r²SCAN+U gives Li2CoMn(PO4)2 [P21/m, no. 11] an average Bader volume of Li of 3.1 Å^3, an average Bader volume of Co of 9.8 Å^3, an average Bader volume of Mn of 10.2 Å^3, an average Bader volume of P of 2.8 Å^3 and an average Bader volume of O of 14.3 Å^3.
DFT (r2SCAN) predicts that CaMnIrSi2 [I-4m2, no. 119] has an average Bader volume of Ca of 12.6 Å^3, an average Bader volume of Mn of 12.5 Å^3, an average Bader volume of Ir of 24.2 Å^3 and an average Bader volume of Si of 16.7 Å^3.
r²SCAN+U gives NiP2O7 [P-1, no. 2] an average Bader volume of Ni of 6.5 Å^3, an average Bader volume of P of 2.8 Å^3 and an average Bader volume of O of 13.9 Å^3.
DFT (r2SCAN) gives Nb5V [Cmmm, no. 65] an average Bader volume of Nb of 18.1 Å^3 and an average Bader volume of V of 14.2 Å^3.
r²SCAN+rVV10 gives Sr2Sc2Bi2As [I4/mmm] an average Bader volume of Sr of 23.1 Å^3, an average Bader volume of Sc of 13.0 Å^3, an average Bader volume of Bi of 57.1 Å^3 and an average Bader volume of As of 30.9 Å^3.
DFT (r2SCAN) gives Hf2RuIr [Cmcm, no. 63] an average Bader volume of Hf of 12.8 Å^3, an average Bader volume of Ru of 20.2 Å^3 and an average Bader volume of Ir of 24.1 Å^3.
r²SCAN+rVV10 gives Sn2GeTe3 [Immm, no. 71] an average Bader volume of Sn of 25.2 Å^3, an average Bader volume of Ge of 21.4 Å^3 and an average Bader volume of Te of 35.9 Å^3.
r²SCAN+rVV10 gives Ba2In2Sb2P [P-1, no. 2] an average Bader volume of Ba of 28.5 Å^3, an average Bader volume of In of 26.2 Å^3, an average Bader volume of Sb of 39.6 Å^3 and an average Bader volume of P of 31.2 Å^3.
DFT (r2SCAN) predicts that Mg4Zn2Ga5 [P2/m, no. 10] has an average Bader volume of Mg of 6.4 Å^3, an average Bader volume of Zn of 22.0 Å^3 and an average Bader volume of Ga of 25.1 Å^3.
r²SCAN+U gives RaNiF4 [Cmc21] an average Bader volume of Ra of 26.3 Å^3, an average Bader volume of Ni of 8.8 Å^3 and an average Bader volume of F of 13.7 Å^3.
r²SCAN+rVV10 predicts that Li2AgBiBr6 [C2] has an average Bader volume of Li of 3.9 Å^3, an average Bader volume of Ag of 19.6 Å^3, an average Bader volume of Bi of 21.6 Å^3 and an average Bader volume of Br of 36.6 Å^3.
r²SCAN+U gives Sc2V2O7 [C2/m, no. 12] an average Bader volume of Sc of 8.8 Å^3, an average Bader volume of V of 7.7 Å^3 and an average Bader volume of O of 15.3 Å^3.
r²SCAN+rVV10 predicts that BiSbSe3 [Pnma, no. 62] has an average Bader volume of Bi of 24.6 Å^3, an average Bader volume of Sb of 24.8 Å^3 and an average Bader volume of Se of 33.0 Å^3.
r²SCAN+U gives Zn3CoO4 [Pmn21, no. 31] an average Bader volume of Zn of 10.5 Å^3, an average Bader volume of Co of 11.1 Å^3 and an average Bader volume of O of 13.1 Å^3.
DFT (r2SCAN) gives LaNi2Rh [R-3m, no. 166] an average Bader volume of La of 19.4 Å^3, an average Bader volume of Ni of 13.8 Å^3 and an average Bader volume of Rh of 17.4 Å^3.
r²SCAN+rVV10 predicts that TaS5 [P21/m, no. 11] has an average Bader volume of Ta of 11.7 Å^3 and an average Bader volume of S of 23.0 Å^3.
DFT (r2SCAN) gives Pt12AgSb3 [P4/mmm, no. 123] an average Bader volume of Pt of 17.0 Å^3, an average Bader volume of Ag of 13.8 Å^3 and an average Bader volume of Sb of 15.0 Å^3.
r²SCAN+rVV10 gives C6H8N2O6 [C2/c, no. 15] an average Bader volume of C of 7.2 Å^3, an average Bader volume of H of 2.3 Å^3, an average Bader volume of O of 16.5 Å^3 and an average Bader volume of N of 13.8 Å^3.
DFT (r2SCAN) predicts that Ba3WO5Cl2 [Cmcm, no. 63] has an average Bader volume of Ba of 25.7 Å^3, an average Bader volume of W of 10.0 Å^3, an average Bader volume of O of 15.8 Å^3 and an average Bader volume of Cl of 32.7 Å^3.
DFT (r2SCAN) gives Na5CaH7 [Cmcm, no. 63] an average Bader volume of Na of 9.7 Å^3, an average Bader volume of Ca of 14.4 Å^3 and an average Bader volume of H of 16.4 Å^3.
DFT (r2SCAN) gives YRu6P4 [P-6m2, no. 187] an average Bader volume of Y of 13.4 Å^3, an average Bader volume of Ru of 14.4 Å^3 and an average Bader volume of P of 13.3 Å^3.
DFT (r2SCAN) predicts that NiZn2 [Pnma, no. 62] has an average Bader volume of Ni of 12.7 Å^3 and an average Bader volume of Zn of 12.1 Å^3.
r²SCAN+rVV10 gives BaPtAgBi2 [P4/nmm, no. 129] an average Bader volume of Ba of 27.7 Å^3, an average Bader volume of Pt of 27.2 Å^3, an average Bader volume of Ag of 24.0 Å^3 and an average Bader volume of Bi of 28.8 Å^3.
DFT (r2SCAN) predicts that Ta2Cu3Ge [P63/mmc, no. 194] has an average Bader volume of Ta of 15.6 Å^3, an average Bader volume of Cu of 12.1 Å^3 and an average Bader volume of Ge of 15.2 Å^3.
DFT (r2SCAN) gives TiNi2Si3 [I4/mmm, no. 139] an average Bader volume of Ti of 10.6 Å^3, an average Bader volume of Ni of 14.3 Å^3 and an average Bader volume of Si of 13.5 Å^3.
r²SCAN+rVV10 gives Hg2InBr [Cmcm, no. 63] an average Bader volume of Hg of 27.5 Å^3, an average Bader volume of In of 24.8 Å^3 and an average Bader volume of Br of 33.3 Å^3.
DFT (r2SCAN) gives Fe3Ni6Al [P21/m] an average Bader volume of Fe of 10.6 Å^3, an average Bader volume of Ni of 12.4 Å^3 and an average Bader volume of Al of 5.4 Å^3.
DFT (r2SCAN) gives Ti2TaNb [P4/mmm, no. 123] an average Bader volume of Ti of 12.2 Å^3, an average Bader volume of Ta of 24.0 Å^3 and an average Bader volume of Nb of 22.3 Å^3.
r²SCAN+U gives Ba2Co3F10 [C2/m] an average Bader volume of Ba of 22.9 Å^3, an average Bader volume of Co of 9.1 Å^3 and an average Bader volume of F of 13.3 Å^3.
r²SCAN+rVV10 gives Mn3SbTe3 [P63/m] an average Bader volume of Mn of 13.1 Å^3, an average Bader volume of Sb of 28.6 Å^3 and an average Bader volume of Te of 37.1 Å^3.
DFT (r2SCAN) gives Y2Ni3AuGa4 [P-4m2, no. 115] an average Bader volume of Y of 15.5 Å^3, an average Bader volume of Ni of 16.2 Å^3, an average Bader volume of Au of 23.3 Å^3 and an average Bader volume of Ga of 16.2 Å^3.
DFT (r2SCAN) predicts that Sr3In(BO3)3 [R-3] has an average Bader volume of Sr of 16.3 Å^3, an average Bader volume of In of 11.4 Å^3, an average Bader volume of B of 1.5 Å^3 and an average Bader volume of O of 14.7 Å^3.